First-principles data

LaInO3 (No. 194) by PBEsol → lowest zone-centre optic mode frequency (negative when imaginary) 68.63 1/cm, relative permittivity εr (electronic contribution, averaged over directions) 4.611, orientationally averaged refractive index in the long-wavelength limit 2.147, Δn (ne − no) -0.024
ordered Ba0.5Ca0.5S (No. 166), +1.6% biaxial strain in the (0001) plane, other dimensions held by r2SCAN → lowest zone-centre optic mode frequency (negative when imaginary) 101.3 1/cm
MgCd2ZnSTe3 (No. 38) by r2SCAN → lowest zone-centre optic mode frequency (negative when imaginary) 31.19 1/cm
MoZn2Ga (No. 123) by BLYP → lowest zone-centre optic mode frequency (negative when imaginary) 119.7 1/cm
Al3BN2P2 (No. 115) by PBEsol → lowest zone-centre optic mode frequency (negative when imaginary) 159.4 1/cm
ordered GaSe0.5S0.5 (No. 160), -0.5% uniaxial strain along [1-100] by SevenNet-l3i5+D3(BJ) (machine-learned potential) → lowest zone-centre optic mode frequency (negative when imaginary) 14.23 1/cm
Ti2Cr (No. 63), -1.2% uniaxial strain along [010] by r2SCAN → lowest zone-centre optic mode frequency (negative when imaginary) 113.0 1/cm
Sr2MgAl (No. 160) by PBEsol → lowest zone-centre optic mode frequency (negative when imaginary) 84.99 1/cm